First-principles data

| formula | system | functional | remark | result |
|---|---|---|---|---|
| Al substituting for Ga together with added H near the amorphous SiO2/amorphous InGaZnO4 interface (structural model 2) | 6.4 Å deep in a-InGaZnO4, measured from interface 1 | HISS | one site in one model; not checked against measurements | passivation energy with respect to molecular H2 for E_F at midgap of amorphous InGaZnO4 (exothermic < 0) -2.42 eV |
| near-interface O vacancy with H incorporated in an amorphous Al2O3/bixbyite In2O3(001) stack | located in bixbyite-type In2O3 at a distance of 0.0 Å from interface 1 | HSE06 | one site in one model; the passivant doesn't stay bonded at the defect; a nearby site is lower; a lower state of another sort isn't counted; not checked against measurements | reaction energy of defect passivation against H2 molecules, with E_F half the band gap below the conduction band edge of bixbyite-structured In2O3 (negative for an exothermic reaction) -1.31 eV |
| near-interfacial N-DB (backed by 2 Si, H added) in the Si4O5N2/Si(001) stack | 4.5 Å deep in a-Si4O5N2, measured from interface 2 | r²SCAN | one site in one model; a lower structure may be missing; not checked against measurements | ΔE_pass (molecular H2 reference, E_F at Si midgap, negative if exothermic) -1.65 eV |
| Al on Ga's site with added H near the interface of amorphous Al2O3 on amorphous InGa3Zn2O8 | 2.1 Å into the amorphous InGa3Zn2O8 from interface 1 | r²SCAN | one site in one model; not checked against measurements | passivation energy with respect to molecular H2 for E_F at midgap of amorphous InGa3Zn2O8 (exothermic < 0) -1.48 eV |
| O vacancy with added H near the interface of orthorhombic Hf0.5Zr0.5O2(100) on amorphous SiO2 | 0.3 Å deep in the o-phase Hf0.5Zr0.5O2, relative to interface 1 | r²SCAN | one site in one model; the passivant doesn't stay bonded at the defect; includes a wider rearrangement of the stack; its depth differs with its charge; not checked against measurements | passivation reaction energy (negative if exothermic) exchanging atoms with H2 molecules (Fermi level at mid-gap of orthorhombic Hf0.5Zr0.5O2) -0.68 eV |
| Si dangling bond (backed by two Si and one O) with added H near the interface of HfO2/SiO2 on Si(001) | interface 4 (lower Si(001) face in contact with SiO2), 0.5 Å into the Si | r²SCAN | one site in one model; a lower structure may be missing; the same calculation in HSE06 missed its lab check | ΔE_pass (molecular H2 reference, E_F at Si midgap, negative if exothermic) -1.32 eV |
| N dangling bond (backed by two Si) with added H near the interface of SiO2 on Si3N4 | 6.6 Å deep in a-Si3N4, measured from interface 2 | HISS | one site in one model; a lower structure may be missing; not checked against measurements | passivation energy with respect to molecular H2 for E_F at midgap of amorphous Si3N4 (exothermic < 0) -1.95 eV |
| a Ge dangling bond (backed by two Ge and one O) with added H near the interface of HfO2 on Ge(001) | 0.3 Å into the Ge from interface 2, the lower (001) face of Ge against HfO2 | HISS | one site in one model; a lower structure may be missing; not checked against measurements | ΔE_pass (molecular H2 reference, E_F at Ge midgap, negative if exothermic) -0.71 eV |